With r2SCAN+rVV10, we obtain for a (101) slab of C₅H₁₀ErNO₈ (P2₁) (top layer O (out of NO₂), then 2 O (out of C₂H₅O₂), a half-occupied layer of H, C, C₂H₅ (out of C₂H₅O₂), NO (out of NO₂) and 2 O) a γ_surf of 0.38 J m-2.
Calculations on the (001) surface of Ca4N2S (Cmcm) (ending in half a plane of CaS over Ca) with r2SCAN yield a γ_surf of 0.93 J m-2.
Calculations on a (310) slab of Nb₂₁S₈ (I4/m) (top layer Nb, then Nb and Nb) with r2SCAN yield a γ_surf of 1.80 J m-2.
Calculations on a (110) slab of fluorite-type platinum dialuminide (top layer a half-occupied layer of PtAl₂, then PtAl₂) with r2SCAN yield a γ_surf of 1.54 J m-2.
With r2SCAN, we obtain for a (100) slab of dihafnium nitride (Hf₂N) (Pnnm) (top layer Hf, then N) a γ_surf of 2.87 J m-2.
Calculations on a (110) slab of CuB₂S₄O₁₆ (P-1) (top layer O, then O, SO (out of SO₂), O (out of SO₂), O, B, S and 2 O) with r2SCAN yield a γ_surf of 0.37 J m-2.
With r2SCAN, we obtain for a (001) slab of MoCoB (Pnma) (top layer Co, then B) a γ_surf of 3.69 J m-2.
With r2SCAN+rVV10, we obtain for a (100) slab of Ga₂AlSb₃ (I-4m2) (top layer Ga₂AlSb₃, then Ga₂AlSb₃) a γ_surf of 0.72 J m-2.
Calculations on a (101) slab of BaSm₂PtO₅ (P4/mbm) (top layer Sm, then 2 O) with r2SCAN yield a γ_surf of 1.34 J m-2.
Calculations on a (101) slab of copper(II) thiocyanate (Cu(SCN)₂) (P-1) (top layer Cu(SCN)2, then Cu(SCN)2) with r2SCAN+rVV10 yield a γ_surf of 0.16 J m-2.
Calculations on a (001) slab of orthorhombic platinum silicide (Pnma) (top layer Si, then Pt) with r2SCAN yield a γ_surf of 1.59 J m-2.
Calculations on a (100) slab of cubic zirconium vanadate (Pa-3) (top layer O, then V) with r2SCAN yield a γ_surf of 0.53 J m-2.
With r2SCAN, we obtain for a (010) slab of BaZn(CN₂)₂ (Pbca) (top layer N, then Ba) a γ_surf of 0.62 J m-2.
Calculations on a (100) slab of YbPdGa (Pnma) (top layer Yb, then Ga) with r2SCAN yield a γ_surf of 1.21 J m-2.
Calculations on a (110) slab of DyMoO₄Cl (C2/m) (top layer Cl, then O) with r2SCAN yield a γ_surf of 0.50 J m-2.
With r2SCAN+rVV10, we obtain for a (010) slab of TcSbO₂F₈ (P2₁/c) (top layer O (out of SbOF₂), then F, Tc, a half-occupied layer of O₂F₂, 2 F, 2 F, SbF₂ (out of SbOF₂) and SbOF₂) a γ_surf of 0.22 J m-2.
Calculations on a (11-20) slab of Tl₂Pb(SeO₄)₂ (R-3m) (top layer 2 O, then Tl₂PbSe₂O₄) with r2SCAN+rVV10 yield a γ_surf of 0.42 J m-2.
Calculations on a (0001) slab of molybdenum disulphide (MoS₂) (P6₃/mmc) (top layer S, then Mo) with r2SCAN+rVV10 yield a γ_surf of 0.13 J m-2.
Calculations on the (100) surface of Sr2B2O5 (P21/c) (ending in O over Sr and O) with r2SCAN yield a γ_surf of 0.64 J m-2.
In experiments on SiC (phase not stated), the mean surface energy is 2.8 J/m² (ceramic). With r2SCAN, we obtain for a (11-20) slab of 8H-silicon carbide (top layer SiC, then SiC) a γ_surf of 3.11 J m-2.
Calculations on a (131) slab of Sc₆C₂NS₃ (C2/m) (top layer 3 Sc, then C₂NS₃) with r2SCAN yield a γ_surf of 0.96 J m-2.
Calculations on a (101) slab of Pd₂₁Ge₈ (I4₁/a) (top layer Pd, then Pd₃Ge) with r2SCAN yield a γ_surf of 1.45 J m-2.
With r2SCAN+rVV10, we obtain for a (100) slab of C₁₂H₈Hg₂I₄N₆ (P-1) (top layer I, then H, CH, CH, C, N and Hg) a γ_surf of 0.18 J m-2.
Calculations on a (100) slab of Ca₃Ni₂O₇ (Cmc2₁) (top layer O, then Ca) with r2SCAN yield a γ_surf of 0.77 J m-2.
Calculations on the (20-1) surface of YCuZn (C2/m) (ending in Y over Zn) with r2SCAN yield a γ_surf of 1.08 J m-2.
Calculations on the (01-12) surface of Ca3Cu2Al7 (R-3m) (ending in 2 Al over Cu) with r2SCAN yield a γ_surf of 1.07 J m-2.
Calculations on the (110) surface of CuFeCr4S8 (F-43m) (ending in half a plane of Cr2S4 over CuFeCr2S4) with r2SCAN yield a γ_surf of 0.95 J m-2.
Calculations on the (111) surface of Nd2CoMnO6 (P21/c) (ending in O over 3 O) with r2SCAN+U yield a γ_surf of 1.40 J m-2.
Calculations on a (21-34) slab of Sr₃RuO₆ (R-3) (top layer Sr, then SrO₆, Sr and 2 Ru) with r2SCAN yield a γ_surf of 0.72 J m-2.
With r2SCAN, we obtain for a (2-1-14) slab of SrIr₂O₆ (P-31m) (top layer SrO (out of SrIr₂O₂), then 2 O, Ir₂O (out of SrIr₂O₂) and 2 O) a γ_surf of 0.92 J m-2.
With r2SCAN+U, we obtain for a (10-12) slab of NiAs₂O₆ (P-31m) (top layer O, then As) a γ_surf of 0.92 J m-2.
Calculations on a (111) slab of B2 YbZn (Pm-3m) (top layer a half-occupied layer of Zn, then Yb) with r2SCAN yield a γ_surf of 1.07 J m-2.